First-principles data

Calculations on the (10-10) surface of Mg2SiO4 [P-3m1] (ending in half a plane of Mg over 2 O, from the bulk band edges) with DFT-r2SCAN yield an E<sub>vac</sub> − E<sub>CBM</sub> of -2.01 eV.
Calculations on AuCrS2 [R-3m, No. 166] with DFT-r2SCAN yield a computed E<sub>g</sub> of 1.18 eV.
With r²SCAN+rVV10 with HSE06 band edges, we obtain for a Sc-for-Mg substitution (ScMg) in Al<sub>2</sub>MgS<sub>4</sub> [R-3m, No. 166] (optimal growth conditions for forming the defect) a midgap formation energy of -0.56 eV.
Calculations on the (001) surface plane of IrNbS<sub>4</sub> [Pmn2<sub>1</sub>, No. 31] (2 S termination above 2 S and Nb<sub>2</sub>Ir<sub>2</sub>, from the bulk band edges) with r²SCAN+rVV10 yield a valence band maximum below the vacuum level of 5.88 eV.
Calculations on interstitial H in alpha-TeO2 [P41212] (in the growth that favours it most) with r²SCAN with HSE06 band edges yield a midgap formation energy of 0.60 eV.
Calculations on a vacant Te site (VTe) in LuTlTe<sub>2</sub> [R-3m, No. 166] with r²SCAN+rVV10 with HSE06 band edges (remark: further charges may be stable) yield an unpaired electron count at charge +2 of 0.00, an unpaired electron count at charge +1 of 1 and an unpaired electron count at charge 0 of 0.00.
Calculations on the (221) surface plane of Zr<sub>8</sub>C<sub>3</sub>N<sub>2</sub> [C2/m, No. 12] (Zr<sub>8</sub>C<sub>3</sub>N<sub>2</sub> termination above Zr<sub>8</sub>C<sub>3</sub>N<sub>2</sub>) with DFT-r2SCAN yield an outward relaxation of surface N atoms relative to the slab center of 0.03 angstrom and an outward relaxation of surface C atoms relative to the slab center of 0.05 angstrom.
Calculations on Mg on Ga's site next to a vacancy of P in zinc-blende GaP [F-43m] with DFT-r2SCAN yield a metastable ε(2+/+) − E<sub>v</sub> of 0.08 eV and a metastable ε(+/0) − E<sub>v</sub> of -0.06 eV.
Calculations on Ga vacancy in InGa2N3 [Cmc21] with DFT-HSE06 (remark: further charges may be stable) yield an ε(3+/2+) − E<sub>v</sub> of 0.62 eV, an E<sub>c</sub> − ε(3+/2+) of 1.54 eV, an ε(2+/+) − E<sub>v</sub> of 1.12 eV, an E<sub>c</sub> − ε(2+/+) of 1.04 eV, an ε(+/-) − E<sub>v</sub> of 1.54 eV and an E<sub>c</sub> − ε(+/-) of 0.63 eV.
With r²SCAN with HSE06 band edges, we obtain for Mg on Na's site in NaPO3NH3 [P63] (in equilibrium with the phases into which the crystal would decompose) (remark: further charges may be stable) a midgap formation energy of 0.86 eV.
Calculations on Co on Sc's site in CaSc2O4 [Fd-3m] with DFT-HSE06 yield an ε(2+/+) − E<sub>v</sub> of 0.18 eV, an E<sub>c</sub> − ε(2+/+) of 5.39 eV, an ε(+/0) − E<sub>v</sub> of 1.37 eV, an E<sub>c</sub> − ε(+/0) of 4.20 eV, an ε(0/-) − E<sub>v</sub> of 2.20 eV and an E<sub>c</sub> − ε(0/-) of 3.38 eV.
With r²SCAN with HSE06 band edges, we obtain for a Sm-for-Ca substitution (SmCa) in Pd<sub>3</sub>CaBa<sub>2</sub>O<sub>6</sub> [Fmmm, No. 69] (optimal growth conditions for forming the defect) (remark: further charges may be stable) a midgap formation energy of 0.86 eV.
With r²SCAN+rVV10, we obtain for CaTlTeI [R3m, No. 160] an overall nucleus-to-nucleus thickness of the 2D sheet of 5.48 angstrom, a monolayer strain on release from the crystal of -0.7 %, an interlayer d-spacing of the bulk of 8.44 angstrom and a minimum interlayer atom–atom distance of 3.88 angstrom.
With r²SCAN+rVV10 with HSE06 band edges, we obtain for a Fe-for-Sn substitution (FeSn) in SnCdP<sub>2</sub> chalcopyrite (optimal growth conditions for forming the defect) a midgap formation energy of 1.92 eV.
With r²SCAN with HSE06 band edges, we obtain for Cr on Cu's site in Cu2HgO4 [I41/a] (in equilibrium with the phases into which the crystal would decompose) (remark: further charges may be stable) a midgap formation energy of 1.65 eV.
With DFT-r2SCAN, we obtain for the (02-21) surface of Fe3Al13 [R3c] (ending in Al over Fe) an E<sub>vac</sub> − E<sub>F</sub> of 4.36 eV.
With DFT-HSE06, we obtain for the (110) surface plane of SnZn<sub>2</sub>SiP<sub>4</sub> [I-4, No. 82] (ZnSnP<sub>2</sub> termination above P, from the bulk band edges) a valence band maximum below the vacuum level of 5.66 eV.
Calculations on a Ta-on-Ga antisite (TaGa) in TaGaSrO<sub>5</sub> [C2/c, No. 15] with r²SCAN with HSE06 band edges (remark: further charges may be stable) yield a PL FWHM (300 K, hole capture, initial charge +1) of 0.78 eV.
Calculations on a vacant In site (VIn) in 2H-InCuO<sub>2</sub> with r²SCAN with HSE06 band edges (remark: further charges may be stable) yield a zero-phonon energy for electron capture at a centre of charge -2 of 0.17 eV, a reorganisation energy λ for electron capture by a centre of charge -2 of 0.48 eV, an average phonon energy ⟨ħω⟩ for electron trapping at a defect of charge -2 of 54 meV and a classical CC-diagram barrier to nonradiative electron trapping by a defect of charge -2 of 0.05 eV.
With DFT-r2SCAN, we obtain for the (110) surface of Sc4MgPd5 [P4/mmm] (ending in Sc4MgPd5 over Sc4MgPd5) a direction-averaged surface stress (tensile positive) of 1.5 N/m.
Calculations on a vacant In site (VIn) in InMg<sub>2</sub>SbN<sub>4</sub> [Pmn2<sub>1</sub>, No. 31] with DFT-HSE06 yield an ε(3+/2+) − E<sub>v</sub> of 0.25 eV, an E<sub>c</sub> − ε(3+/2+) of 2.00 eV, an ε(2+/+) − E<sub>v</sub> of 0.63 eV and an E<sub>c</sub> − ε(2+/+) of 1.61 eV.
Calculations on an Al-for-Zr substitution (AlZr) in ZrCs<sub>2</sub>F<sub>6</sub> [P-3m1, No. 164] (optimal growth conditions for forming the defect) with r²SCAN with HSE06 band edges (remark: further charges may be stable) yield a ΔE<sub>f</sub>(q = 0) with the Fermi energy at the VBM of -0.02 eV and a ΔE<sub>f</sub>(q = -1) with the Fermi energy at the VBM of 3.88 eV.
Calculations on a vacant Bi site (VBi) in Mo<sub>5</sub>Bi<sub>14</sub>O<sub>36</sub> [C2, No. 5] (4c site (0.24, 0.0, 0.81)) with r²SCAN with HSE06 band edges (remark: further charges may be stable) yield an ε(+/3-) − E<sub>v</sub> of 1.56 eV and an E<sub>c</sub> − ε(+/3-) of 2.08 eV.
Calculations on Al on Zn's site next to a vacancy of In in InGaZnO4 [P2/m] (an ordered alloy) with DFT-HSE06 (remark: Al_Zn–v_In(0) can rearrange into a lower defect; Al_Zn–v_In can rearrange into a lower defect) yield a metastable ε(0/-) − E<sub>v</sub> of 0.74 eV and a metastable E<sub>c</sub> − ε(0/-) of 2.25 eV.
With r²SCAN+rVV10 with HSE06 band edges, we obtain for a vacant N site (VN) in BN [P6<sub>3</sub>/mmc, No. 194] (remark: The perfect crystal gains by a distortion that a defect or a carrier set off in another calculation, so it is probably unstable at 0 K, and these numbers are for the undistorted form; From another starting structure this defect rearranged the whole cell, so a lower form exists, its energies are upper limits, and its levels may be wrong) a PL FWHM (300 K, hole capture, initial charge 0) of 0.60 eV.
Calculations on Bi<sub>8</sub>Te<sub>9</sub> [R-3m, No. 166] with r²SCAN+rVV10 yield a first-neighbor distance r(Bi–Bi) of 3.04 angstrom and a nearest-neighbour Bi–Te distance of 3.06 angstrom.
Calculations on a random solid solution of Gd<sub>1.75</sub>Y<sub>0.25</sub>O<sub>3</sub> [Ia-3, No. 206] with DFT-r2SCAN yield an average Y–O bond length of 2.29 angstrom and an average Gd–O bond length of 2.32 angstrom.
With DFT-r2SCAN, we obtain for the (100) surface of Pd2ZrGa [Fm-3m] (ending in 2 Pd over ZrGa and, on the other side, ending in ZrGa over 2 Pd) a mean surface excess energy per unit area of 1.76 J m-2 and an average of the principal surface stresses (mean of both faces, tension positive) of 2.8 N/m.
Calculations on the (021) surface plane of C<sub>14</sub>H<sub>18</sub>O<sub>12</sub>S<sub>2</sub>Zn [P-1, No. 2] (O termination above 3 H) with r²SCAN+rVV10 yield an energy of occupied surface states above the valence band maximum of 0.23 eV and a direction-averaged surface stress (tensile positive) of 0.6 N/m.
With DFT-r2SCAN, we obtain for an Al–C defect pair (AlGa–CO) in monoclinic Ga<sub>2</sub>O<sub>3</sub> (remark: Al_Ga–C_O(+2) has rearranged away from the named sites; the host may rearrange around Al_Ga–C_O(+2)) a metastable ε(3+/2+) − E<sub>v</sub> of 1.33 eV and a metastable ε(2+/+) − E<sub>v</sub> of 1.69 eV.
Calculations on Cu diffusing interstitially in kesterite ZnCu<sub>2</sub>GeTe<sub>4</sub> (path: the easiest that leads in all three directions) with r²SCAN+rVV10 on a learned potential's paths yield an energy barrier for 3D migration of 0.20 eV.
With r²SCAN with HSE06 band edges, we obtain for Si on V's site in Mg2VN3 [Cmc21] (remark: further charges may be stable) an ε(0/-) − E<sub>v</sub> of 0.87 eV and an E<sub>c</sub> − ε(0/-) of 2.19 eV.